DFT results

Calculations on CuGePS in Pmn21 with DFT (r2SCAN) yield a shear modulus of 47 GPa and a Young's modulus of 119 GPa.
With DFT (r2SCAN), we obtain for Ti₃Tc₂In in P4/mmm, tetragonal an energy of formation of -0.52 eV/atom.
Calculations on CrCd₇Si₈As₄P₁₂ in P1, triclinic with r2SCANh yield a volume of 21.6 Å³/atom.
With r2SCANh, we obtain for Ag₁₆Be₇NiGe₈S₃₂ in C2, monoclinic a volume of 19.9 Å³/atom.